Calculated properties

[r2SCAN+rVV10] LaH2 (110) [Fm-3m] grown on TiC (100) [Fm-3m]: work of separation per unit area = 1.33 J/m^2, shortest interatomic distance across the interface = 2.57 Å, work function difference (LaH2 minus TiC) = -2.86 eV
[r2SCAN+rVV10] I-42d AgAlS2(101) on P4/nmm BaHfN2(001): work of separation per unit area = 0.991 J/m^2, shortest interatomic distance across the interface = 2.05 Å, dipole-induced potential shift at the interface = 2.35 eV